Relaxed structures from a DFT study of the reaction La-O + H2 → La-H + H-O of one molecule with one La-O bond in amorphous La2Si2O7

They can include metastable forms, forms that only their symmetry keeps from distorting, and reference structures, such as a clean host or a free molecule. Many lattices were held, and may come from another functional. Learned potentials proposed many of the starting structures, and made any amorphous part.

A cell of the film after the reaction (2 H, 20 La, 70 O and 20 Si atoms), relaxed in r2SCAN+rVV10:
112
Lattice="11.6534 -0.298 -0.0912 -0.302 11.5676 0.1782 -0.0929 0.1776 11.7196" pbc="T T T"
O 10.585 2.648 0.063
La 6.573 5.607 0.079
O 4.685 3.57 0.282
O 1.451 2.219 0.557
La 8.133 1.983 0.717
Si 0.359 3.362 0.819
La 9.517 8.629 0.957
O 9.551 11.162 1.055
O 10.912 6.042 1.289
La 3.204 7.628 1.335
O 5.537 7.987 1.3
O 3.706 10.979 1.528
H 0.157 9.26 1.622
Si 5.218 3.088 1.722
O 5.942 1.651 1.821
O 6.433 4.142 2.023
O 7.587 6.605 2.123
O 0.173 3.768 2.41
O 7.708 9.203 2.37
Si 9.815 -0.041 2.464
Si 6.673 7.951 2.461
O 10.849 1.209 2.695
O 9.061 3.134 2.743
O 3.136 5.789 2.74
O 8.318 0.473 2.774
O 4.05 3.227 2.887
Si 10.94 6.252 2.904
Si 3.065 10.704 2.989
O 1.597 11.413 3.049
Si 10.58 2.777 3.167
H 1.712 6.268 3.213
O 10.21 7.662 3.174
O 2.789 9.109 3.151
O 10.096 10.313 3.508
O 0.86 6.727 3.56
Si 3.743 4.659 3.726
La 7.742 4.882 3.772
O 10.305 5.125 3.844
O 6.232 7.917 4.031
La 0.499 9.455 3.958
La 6.395 0.783 4.08
O 3.945 11.36 4.159
La 1.996 1.677 4.273
O 5.077 5.047 4.554
O 11.062 2.681 4.733
O 2.521 4.143 4.713
La 8.579 8.962 4.693
O 7.139 2.582 5.495
La 0.503 4.945 5.631
O 8.076 11.187 5.627
O 8.116 6.768 5.667
O 3.612 1.725 5.803
O 10.696 8.654 5.78
O 0.997 11.151 5.767
O 8.779 4.383 6.133
La 5.653 7.103 6.213
O 5.68 11.036 6.299
La 9.644 1.476 6.516
O 1.21 7.537 6.492
O 3.442 6.161 6.557
O 10.592 6.189 6.582
O 3.603 8.745 6.645
Si 8.967 5.902 6.728
Si 7.412 3.584 6.76
Si 11.333 7.652 6.827
O 0.788 1.625 6.928
La 4.061 3.757 6.876
Si 7.129 10.7 6.883
La 3.467 11.132 6.889
O 6.289 4.702 6.988
Si 2.737 7.487 7.12
O 7.395 9.136 7.207
Si 0.335 11.511 7.231
O 1.747 3.967 7.533
O 10.42 11.094 7.472
O 10.88 3.221 7.683
O 7.895 0.17 7.893
O 8.071 2.838 8.006
Si 0.692 2.859 8.026
O 8.633 6.086 8.273
O 11.213 8.083 8.338
O 1.366 10.896 8.321
O 4.43 2.074 8.689
O 5.27 7.295 8.709
O 2.643 7.366 8.785
O 4.759 10.972 9.024
O 3.86 4.951 9.207
La 8.975 8.433 9.172
Si 3.999 6.534 9.417
Si 7.945 0.32 9.535
Si 5.071 0.865 9.532
O 0.877 2.323 9.52
La 9.496 4.047 9.639
O 9.18 1.221 10.031
O 6.599 1.104 10.12
La 1.036 9.226 10.075
O 7.607 10.357 10.231
O 10.609 6.05 10.424
La 5.631 9.031 10.436
La 2.937 3.196 10.535
O 10.508 9.528 10.655
O 4.083 0.826 10.861
La 11.353 0.473 10.994
O 4.234 6.881 10.995
O 7.685 7.715 10.967
O 7.834 4.069 11.18
O 3.41 9.633 11.19
O 1.454 11.234 11.448
O 1.197 7.433 11.638
Si 0.029 6.326 11.691
Si 3.02 11.122 11.746
O 0.84 4.882 11.769
